Computed values

When Al on Mg's site in MgZnTe2 (I-42d) (in the growth that favours it most) is calculated with r2SCAN+rVV10 with HSE06 band edges, the E_f(q = +1, EF = E_VBM) is -1.16 eV and the E_f(q = -1, EF = E_VBM) is 3.69 eV.
We ran HSE on Si vacancy in Zn2GeSiN4 (I-4) (remark: further charges may be stable) and found that its (0/−3) defect level above the top of the valence band is 3.28 eV, its (0/−3) defect level below the bottom of the conduction band is 0.73 eV, its (−3/−4) defect level above the top of the valence band is 3.71 eV and its (−3/−4) defect level below the bottom of the conduction band is 0.30 eV.
When the (100) surface of Y2Fe2Si2C (C2/m) (ending in half a plane of Y over Si) is calculated with r²SCAN, the vacuum work function is 3.51 eV.
We ran r²SCAN on the (011) surface plane of monoclinic BaIn2O4 (P2_1/c, monoclinic) (outermost layer O (out of BaIn2O2), subsurface BaIn2O (out of BaIn2O2) and 2 O) and found that its specific surface energy is 1.06 J m-2.
When the sulfur vacancy in orthorhombic Hf2N2S (Immm, orthorhombic) is calculated with HSE (remark: further charges may be stable), the (+2/+1) defect level above the top of the valence band is 1.41 eV, the (+2/+1) defect level below the bottom of the conduction band is 1.79 eV, the (+1/0) defect level above the top of the valence band is 1.99 eV, the (+1/0) defect level below the bottom of the conduction band is 1.21 eV, the (0/−1) defect level above the top of the valence band is 2.93 eV and the (0/−1) defect level below the bottom of the conduction band is 0.27 eV.
When the (001) surface plane of alpha-RhBi2 (outermost layer Bi, subsurface Bi and Rh) is calculated with r²SCAN, the outward displacement of the outermost Bi atoms relative to the slab centre is -0.19 angstrom.
When the (010) surface plane of triclinic Nd(NH2SO3)3·2H2O (P-1, triclinic) (outermost layer 3 H, subsurface NH2O, O, N, O, H, HSO, O, S, O and NHSO, from the bulk band edges) is calculated with r2SCAN+rVV10 (remark: 4f levels left out), the ionisation energy is 7.25 eV.
We ran HSE on a defect pair of a boron-for-beryllium substitution and a boron-for-beryllium substitution in α-beryllium oxide (remark: B_Be–B_Be(-6) has rearranged away from the named sites; some electrons of B_Be–B_Be(-6) may be the host's own; B_Be–B_Be(-6) may not be converged) and found that its E_bind (B_Be′′′ + B_Be′′′ → (B_Be-B_Be)′′′′′′, positive = bound) is 1.42 eV.